| crystal | space group | system | method | remark | result | experimental value |
|---|---|---|---|---|---|---|
| NbSeTe | Cm | neutral Se-on-Te antisite (site 1 of 3), 27-atom cell, from the pure elements | PET-MAD-S 1.6 (machine-learned potential) | doubtful: it includes the strain energy of another functional's geometry | defect formation enthalpy ΔHf -0.92 eV | - |
| alpha-SnO | - | freestanding sheet, layer number N = 1 | PBE+D3(BJ) | - | ionisation energy 5.39 eV | SnO (P4/nmm): ionisation energy = 4.65 eV (film, p-type, measured in air, photoelectron spectroscopy in air) |
| NiSi2 | - | (111) film, about 12 Å thick, with Cu for the outermost Si | rSCAN | - | DOS near EF (about ±0.2 eV) 0.286 states/eV per atom | - |
| SnSe2 | I-42d | - | DFT (PBEsol) | - | cell parameter a 5.786 angstrom; length of lattice vector c 10.80 angstrom; calculated density 5.081 g/cm³; mean NN distance 2.553 angstrom; shortest nearest-neighbor distance 2.553 angstrom | SnSe2 (trigonal, P-3m1): density = 6.01 g/cm³ |
| WC-type NbN | - | (112̄0) face, 10.3 Å thick | DFT (PBEsol) | - | surface energy σ 3.22 J/m^2 | - |
| rock-salt YS | - | (001) face, 11.1 Å thick | DFT (PBE) | - | mean NN distance 2.734 angstrom; slab thickness between the outermost nuclei 8.740 angstrom; shortest nearest-neighbor distance 2.685 angstrom | - |
| tetragonal HfH₂ | - | - | DFT (PBEsol) | - | DOS near EF (about ±0.4 eV) 0.190 states/eV per atom | - |
| tetragonal Mn-Fe compound MnFe | P4/mmm | (110) face, 5.1 Å thick | DFT (LDA) | doubtful | surface energy σ 4.35 J/m^2 | - |
| cubic Hf₃N₄ (hafnium nitride) | Fd3̄m | V_N× defect, 28-atom supercell, N-rich conditions | PET-OMat-S+D3(BJ) (machine-learned potential) | - | defect formation enthalpy ΔHf 4.25 eV | - |
| orthorhombic Ag-Zn-Sn compound Ag₆ZnSn | Pmm2 | V_Sn× defect, 32 atoms per supercell, pure elements as reference | SCAN | doubtful: it includes the strain energy of another functional's geometry | defect formation enthalpy ΔHf 0.68 eV | - |
| monoclinic HfO2 | P21/c | (010) surface, 7.7 Å film | HSE06@PBE | - | ionisation energy 4.91 eV | - |
| Cd4Hg4Te7Se | P3m1 | - | Stillinger-Weber (force field) | - | single-crystal elastic constant C44 16.17 GPa; maximum zone-centre vibrational frequency of the computational cell 222.6 cm-1; excess enthalpy over a mechanical mixture of P3m1 CdHgTe₂ and P3m1 CdHgSe₂ -0.248 meV per atom | - |